amorphous HfO2 initially with 6.7 OH per nm², after 6.7 per nm² of the OH were replaced with Br, recoil ejection of HfBr3 from the surface, HfBr3 kicked as a unit along the outward surface normal, shared ligands included, bound by 2 Hf-O and 1 Br-Hf bonds, Hf 2.07 Å below the topmost atom, 1.19 nm² supercell, T = 0 K / RPBE on r2SCAN geometries (remark: not checked against measurements; a learned potential made the glass) / frozen-fragment dissociation energy for loss of neutral HfBr3: 6.94 eV